Simulation summary

crystal	symmetry	theory	remark	energy relative to the Fd-3m structure [meV/atom]
α-quartz germania	-	rigid-ion Morse (force field)	-	-25.13
willemite-II silicon nitride	No. 220	PBEsol	-	6.44
2H-SnS2	P-3m1	LAK	doubtful: it includes the strain energy of another functional's geometry	4.95
LiIn	No. 221	MACE-MPA-0 (machine-learned potential)	-	-23.98
AuO₂ (gold dioxide)	No. 141	WC	doubtful: it includes the strain energy of another functional's geometry	16.80